- dimerized Si(100)-(2×1) slab bearing one OH per dimer along one side of the row and one H per dimer along the other, reaction O-[C3H9Si]* + MoCl5 → O-MoCl4* + [C3H9Si]Cl at a full inhibitor layer of (dimethylamino)trimethylsilane (bound by SiMe3(NMe2) + H* → SiC3H9* + C2H7N; 3.4 per nm²), less one molecule per cell,, 1.18 nm² periodic slab model: r²SCAN+rVV10 (remark: not checked against measurements; an electron may have moved between the precursor and the surface; an unconfirmed saddle; its electronic state is in doubt) barrier height measured from the adsorbed state 2.15 eV
- methylated amorphous SiO2 (a model of SiOCH), with 2.8 Si-CH3 and 1.4 OH per nm², carrying the product of O-H* + CoCp(CO)2 → O-Co(CO)2* + CpH, reaction Co(CO)2* + H2 → CoH(CO)2* + H* (with that H on an atom that held the fragment), 1.45 nm² periodic slab model: optB88-vdW//r²SCAN+rVV10 (remark: not checked against measurements; one patch of a glass that a learned potential made; the slab may have a lower form) barrier height measured from the adsorbed state 0.52 eV
- amorphous MoO3 with 4.1 OH per nm² (a model of molybdenum's native oxide), carrying the product of O-H* + MoO2(acac)2 → O-MoO2(acac)* + Hacac, reaction MoO2(acac)* + H2 → MoHO(OH)(acac)*, 1.46 nm² periodic slab model: HSE06-D3(BJ)//r²SCAN+rVV10 (remark: not checked against measurements; a structure isn't fully relaxed; one patch of a glass that a learned potential made; the precursor's own reaction is doubtful) barrier height measured from the adsorbed state 1.71 eV
- clean TiN(100), reaction RuO4 → RuO4* (between the inhibitors) at a full inhibitor layer of 1-hexyne (bound by BuCCH → C6H9* + ½ H2; 5.6 per nm²), 1.78 nm² periodic slab model: rev-vdW-DF2//r²SCAN+rVV10 (remark: not checked against measurements; its electronic state is in doubt; the adsorbed precursor is ionized, so this holds only at about one per cell; the inhibitors move aside, over an unknown barrier; the top may be a constrained point on the way into the layer) barrier height measured from the adsorbed state 0.35 eV
- amorphous HfO$_{2}$ with 6.7×10¹⁴ OH/cm², reaction C6H4N3* + H* → benzotriazole at a full inhibitor layer of benzotriazole (bound by benzotriazole + OH* → C6H4N3* + H2O; 4.2 per nm²), 1.19 nm² periodic slab model: rev-vdW-DF2//r²SCAN+rVV10 (remark: r2SCAN+rVV10 missed its lab check on layers' densities and losses; one patch of a glass that a learned potential made) barrier height 0.34 eV, heat of reaction at the DFT energy level (ΔE), to adsorbed products 0.10 eV, energy of reaction to the separated products 1.15 eV, energy required to desorb the gaseous product 1.05 eV
- amorphous WO3 with 4.1 OH per nm² (a model of tungsten's native oxide), carrying the product of O-H* + Ru(dmbd)(CO)3 → O-Ru(CO)3(dmbd·H)*, reaction Ru(CO)3(dmbd·H)* + H2 → RuH(CO)3* + dmbd·H2, 1.46 nm² periodic slab model: optB88-vdW//r²SCAN+rVV10 (remark: not checked against measurements; a higher saddle may lie on the way; one patch of a glass that a learned potential made) barrier height measured from the adsorbed state 1.21 eV, transition-state energy relative to the separated reactants 1.06 eV
- amorphous Al$_{2}$O$_{3}$ with 7.2×10¹⁴ OH/cm², reaction C5H7O2* + H2O → Hacac + OH* at a full inhibitor layer of acetylacetone (enol) (bound by Hacac + OH* → C5H7O2* + H2O; 3.6 per nm²), 1.11 nm² periodic slab model: ωB97M-V//r²SCAN+rVV10 (remark: r2SCAN+rVV10 missed its lab check on layers' densities and losses; one patch of a glass that a learned potential made; the slab has a lower form; the top comes before the co-reactant splits) barrier height measured from the adsorbed state 1.28 eV, transition-state energy relative to the separated reactants 0.46 eV
- a-Si$_{3}$N$_{4}$ surface bearing 4.3 NH$_{2}$ groups and 4.3 NH groups per nm², reaction CCTBA → Co2(CO)5(C6H10)* + CO (CCTBA = dicobalt hexacarbonyl tert-butylacetylene), 1.16 nm² periodic slab model: optB88-vdW//r²SCAN+rVV10 (remark: r2SCAN+rVV10 missed its lab check on barriers; a lower, reacted state exists; its edge-sharing tetrahedra may be unusually reactive; one patch of a glass that a learned potential made; the adsorbed and transition states count from slightly different forms of the surface; the reference surface relaxed to a lower form; the slab has a lower form) barrier height measured from the adsorbed state 1.27 eV
- bare cubic TaN(100), distorted, reaction MoCl5 → MoCl4* + Cl* at a full inhibitor layer of pyridine (bound by pyridine → C5H4N* + ½ H2; 5.2 per nm²), 1.54 nm² cell: rev-vdW-DF2//r²SCAN+rVV10 (remark: not checked against measurements; from a constrained structure, not a true saddle; its electronic state is in doubt; the adsorbed precursor is ionized, so this holds only at about one per cell; the ideal slab's distortion is peculiar to this cell; the reference layer relaxed to a lower form) barrier height measured from the adsorbed state 1.19 eV
- wz-CoO(0001) with 5.7 bridging OH nm⁻², as a model of the native oxide on cobalt, reaction C4H12NOSi* + H* → C4H13NOSi at a full inhibitor layer of bis(dimethylamino)dimethylsilane (bound by SiMe2(NMe2)2 + H* → SiC4H12N* + C2H7N; 2.8 per nm²), 1.40 nm² periodic slab model: rev-vdW-DF2//r²SCAN+rVV10 (remark: r2SCAN+rVV10 missed its lab check on layers' densities and losses; the saddle may be that of another motion; this method nearly closes the oxide's gap) barrier height 1.26 eV
- Mo(110) surface covered by half a monolayer of oxygen on triply coordinated sites in a (2×1) pattern, reaction Ru(EtCp)2 → C14H17Ru* + H* (by C-H scission, on the surface's metal atoms; Ru(EtCp)2 = bis(ethylcyclopentadienyl)ruthenium), 1.12 nm² periodic slab model: r²SCAN+rVV10 (remark: this method missed its lab check on barriers) barrier height measured from the adsorbed state 0.71 eV, transition-state energy relative to the separated reactants -0.43 eV
- Cu (111), bare, reaction Al(iBu)3 → Al(iBu)2* + iBu* (Al(iBu)3 = triisobutylaluminium), 1.48 nm² periodic slab model: optB88-vdW//r²SCAN+rVV10 (remark: r2SCAN+rVV10 missed its lab check on barriers) barrier height measured from the adsorbed state 0.24 eV, transition-state energy relative to the separated reactants -1.32 eV
- disordered RuO2 layer on Ru(0001), with 3.8 OH per nm² (a model of ruthenium's native oxide), carrying the product of O-H* + MoF6 → O-MoF5* + HF, reaction MoF5* + H2 → MoHF4* + HF, 1.57 nm² periodic slab model: optB88-vdW//r²SCAN+rVV10 (remark: not checked against measurements; its electronic state is in doubt; one patch of a glass that a learned potential made; the precursor's own reaction is doubtful) barrier height measured from the adsorbed state 1.33 eV, transition-state energy relative to the separated reactants 1.18 eV
- amorphous Si$_{2}$N$_{2}$O (1.7 NH$_{2}$/nm², 3.4 OH/nm², 3.4 NH/nm²), reaction O-H* + RuCp2 → O-Ru(C5H5)* + CpH (RuCp2 = bis(cyclopentadienyl)ruthenium), 1.18 nm² periodic slab model: rev-vdW-DF2//r²SCAN+rVV10 (remark: r2SCAN+rVV10 missed its lab check on barriers; its edge-sharing tetrahedra may be unusually reactive; one patch of a glass that a learned potential made; the slab has a lower form) barrier height measured from the adsorbed state 2.13 eV, transition-state energy relative to the separated reactants 1.45 eV
- Co (0001), bare, reaction C4H10O3P* → C4H10O2P* + O* at a full inhibitor layer of butylphosphonic acid (bound by BuPO3H2 → PC4H10O3* + ½ H2; 5.4 per nm²), 1.47 nm² periodic slab model: optB88-vdW//r²SCAN+rVV10 (remark: r2SCAN+rVV10 missed its lab check on layers' densities and losses) barrier height 1.56 eV
- Ru (10$\bar{1}$0), bare, reaction Ru(EtCp)2 → Ru(EtCp)* + EtCp* (Ru(EtCp)2 = bis(ethylcyclopentadienyl)ruthenium), 0.92 nm² periodic slab model: optB88-vdW//r²SCAN+rVV10 (remark: r2SCAN+rVV10 missed its lab check on barriers; a higher saddle may lie on the way; crowded by its periodic images; its electronic state is in doubt; r2SCAN+rVV10's magnetism here may be an artefact; the adsorbed molecule has a nearly broken bond; the saddle may be that of another motion) barrier height measured from the adsorbed state 0.67 eV
- W(110) surface covered by half a monolayer of oxygen on triply coordinated sites in a (2×1) pattern, reaction C4H9S* → C4H9* + S* at a full inhibitor layer of butanethiol (bound by BuSH → C4H9S* + ½ H2; 5.3 per nm²), 1.70 nm² periodic slab model: rev-vdW-DF2//r²SCAN+rVV10 (remark: r2SCAN+rVV10 missed its lab check on layers' densities and losses) barrier height 0.95 eV
- SiC (4H polytype, (0001) surface, one OH bound to each top Si), reaction Mo(PhEt)2 → Mo(PhEt)* + PhEt (Mo(PhEt)2 = bis(ethylbenzene)molybdenum), 0.98 nm² periodic slab model: rev-vdW-DF2//r²SCAN+rVV10 (remark: r2SCAN+rVV10 missed its lab check on barriers; a lower path may exist; an electron probably moves on adsorption; crowded by its periodic images; on the hexagonally stacked one of this polytype's two terraces; the path was followed in a higher electronic state; the saddle covers only part of the step; the saddle may be that of another motion) barrier height measured from the adsorbed state 2.35 eV